DFT results

(110) Mg2SO surface (space group P4/mmm), 14.6 Å slab by PBE0@PBE => calculated minimum direct band gap 5.193 eV
KO3Br (space group R3m), (11-20) surface, 12.1 Å film by HSE06 => calculated minimum direct band gap 5.782 eV
(110) zircon ThGeO4 surface, 12.8 Å slab by PBEsol => calculated minimum direct band gap 3.465 eV
α-HgI2 (space group P42/nmc), sheet, 2 layers by LDA => calculated minimum direct band gap 1.410 eV; vs experiment: bulk HgI2 (P42/nmc): band gap = 2.13 eV (300 K)
MgZn4S5 (space group Imm2), (100) surface, 7.6 Å film by r²SCAN => calculated minimum direct band gap 3.196 eV
(11-20) ordered YGa0.5In0.5N2 surface (space group R-3m), 6.7 Å slab by r²SCAN => calculated minimum direct band gap 0.974 eV
(11-20) wurtzite GaAs surface, 8.0 Å slab by PBE+D3 => calculated minimum direct band gap 1.550 eV; vs experiment: bulk GaAs (F-43m): band gap = 1.43 eV (bulk)
ordered WS1.5Te0.5 (space group Pmn21), 2D sheet, 1L nanosheet by r²SCAN+D3(BJ) => calculated minimum direct band gap 1.732 eV